First-principles data

Crystal	Case	Method	Remark	Segregation energy from a substitutional site in bulk CuAl2 (negative if bound) [eV]
S_Al at the coincidence-site-lattice interface between Al-terminated θ-CuAl2(001) and Ta-terminated WC-type TaN(0001)	solute on an Al site, 1.1 Å from the interface, 1.08 nm²/solute, 3:15 matched surface cells, rotated 15°, TaN strained by 0.1%/-3.7%	r²SCAN	not checked against measurements; an idealized interface, with no sites tried inside the TaN	-0.64
Ni-for-Cu substitution at the (211) twin boundary in θ-CuAl2	solute on the Cu site 0.5 Å away from the interface plane, boundary area of 0.74 nm² per solute atom	r²SCAN	not checked against measurements	-0.07